Simulation summary

compound & space group & case & expt. & theory & remark & result \\
\hline
Sc5Sb4Se & Immm & (010) surface & - & r²SCAN & - & surface energy 0.5 J/m2 \\
HfGeO4 & I41/a & Nb on Hf's site & - & the study of a defect in DD-RSH-CAM (with r2SCAN's lattice and size correction) & - & defect's donor level by DD-RSH-CAM, below the conduction-band bottom 3.73 eV; defect's acceptor level by DD-RSH-CAM, above the valence-band top 5.56 eV; defect's deepest level by DD-RSH-CAM, from the nearer band edge 3.73 eV \\
monoclinic silver cadmium sulfide (Ag$_2$CdS$_2$) & P2$_1$/c & (001) surface & - & r2SCAN+rVV10 & perhaps lowered by a distortion & surface energy 0.5 J/m2 \\
MgSn(BO3)2 & R-3 & - & - & HSE06 & - & formation energy -2.4 eV/atom \\
orthorhombic thorium tungsten silicide (ThWSi$_2$) & Pnma & (001) surface & - & LDA & - & surface energy 2.0 J/m2 \\
WC-type zirconium monotelluride & - & - & - & r²SCAN & with most of the surface rearranged & elongation of the equilibrium shape 1.42; flatness of the equilibrium shape 1; share of the equilibrium shape on its main form of face 70 %; mean surface energy of the equilibrium shape 1.009 J/m²; formation energy of a 5 nm particle -0.847 eV per atom; sphericity of the equilibrium shape 0.95 \\
tetragonal V$_8$Tc intermetallic & I4/mmm & - & - & r²SCAN & - & bulk modulus 209 GPa \\
half-Heusler CoNbSb(210) surface & - & - & - & r2SCAN+rVV10 & - & work function 4.2 eV \\
orthorhombic AuAsI & Cmcm & - & - & r2SCAN+rVV10 & - & shear modulus 9 GPa; Young's modulus 24 GPa \\
tetragonal Fe$_5$Co$_4$ intermetallic & I4/mmm & - & - & r²SCAN & - & shear modulus 110 GPa; Young's modulus 279 GPa \\
rhombohedral Sc$_{17}$B$_{36}$Sb & R$\bar{3}$m & - & - & r²SCAN & - & formation energy -0.8 eV/atom \\
tetragonal Ru$_3$Ir$_5$ intermetallic & I$\bar{4}$m2 & (114) surface & - & r²SCAN & - & surface energy 2.7 J/m2 \\
tetragonal europium cobalt aluminum silicide (Eu$_2$CoAl$_4$Si$_2$) & I4/mmm & - & - & r²SCAN & - & formation energy -0.5 eV/atom \\
tetragonal niobium sulfide (Nb$_5$S$_4$) & I4/m & (110) surface & - & r2SCAN+rVV10 & - & surface energy 1.1 J/m2 \\
trigonal barium strontium tantalum oxide (Ba$_3$SrTa$_2$O$_9$) & P$\bar{3}$m1 & (01$\bar{1}$2) surface & - & r²SCAN & - & adsorption energy of H2O on a metal or metalloid ion -1.08 eV; adsorption energy of NH3 on a metal or metalloid ion -0.95 eV; adsorption energy of H2O on a metal or metalloid ion less that of NH3 -0.13 eV \\
HoNi2Al5 & Immm & - & - & r²SCAN & - & formation energy -0.6 eV/atom \\
Zn2GeTe4 & I-4 & - & - & r2SCAN+rVV10 & - & density 5.72 g/cm³; energy above competing phases 15 meV/atom; cohesive energy 2.80 eV/atom \\
orthorhombic CaNi$_2$Al$_5$ intermetallic & Immm & (011) surface, spin polarisation off & - & r²SCAN & - & surface energy 1.5 J/m2 \\
orthorhombic Mg$_6$Ge$_2$Si & Immm & - & - & HSE06 & - & volume 22 Å³/atom \\
monoclinic AgGe$_3$Te$_4$(10$\bar{1}$) surface & Pm & - & - & the study of adsorption in HSE06+D4 (starting from r2SCAN+rVV10's structures) & on one of two sides that nearly tie & adsorption energy of CO by HSE06+D4 -0.11 eV \\
tetragonal Tm$_2$GeS & I4$_1$/amd & - & - & r²SCAN & - & density 8.29 g/cm³; energy above competing phases -28 meV/atom; states at Fermi level 0.13 per eV per atom \\
Zr2TiN & Immm & (011) surface & - & GGA-PBEsol & - & surface energy 2.2 J/m2 \\
Mg2ZrRh3 & P-3m1 & - & - & r²SCAN & - & shear modulus 69 GPa; Young's modulus 179 GPa \\
Cd2SeS & P3m1 & (11-20) surface & - & r²SCAN & - & surface energy 0.4 J/m2 \\
zinc-blende aluminum arsenide & - & - & smallest direct gap 2.95 eV (zincblende, 300 K) & r2SCAN+rVV10 & - & calculated least direct gap 2.66 eV \\
rhombohedral cadmium indium tin oxide (CdIn$_2$SnO$_6$) & R3 & - & - & r²SCAN & - & density 7.19 g/cm³; energy above competing phases 22 meV/atom; cohesive energy 4.32 eV/atom \\
rhombohedral InSiS$_3$ & R$\bar{3}$ & - & - & r²SCAN & - & volume 23 Å³/atom \\
SnGeO4 & P-421m & - & - & HSE06 & - & calculated least direct gap 3.09 eV; calculated band gap with spin-orbit coupling 3.09 eV; density 6.67 g/cm³; energy above competing phases 41 meV/atom \\
trigonal lithium tin nitride (Li$_2$SnN$_2$) & P$\bar{3}$m1 & - & - & HSE06 & - & calculated band gap 3.2 eV \\
orthorhombic magnesium cobalt silicide (MgCoSi$_2$) & Cmcm & (010) surface & - & RPBE & - & adsorption energy of whole H2O in RPBE -0.72 eV \\
Al$_5$CuS$_8$ thiospinel & - & - & - & r²SCAN & - & magnetic moment 0.0 μB/atom \\
orthorhombic yttrium molybdenum nitride (YMoN$_2$) & Pnma & dilute Br solute & - & r²SCAN & - & heat of solution of Br on N's site 2.79 eV; heat of solution of Br on N's site at saturation 4.87 eV; change of volume by one atom of Br on N's site 16.0 Å³ \\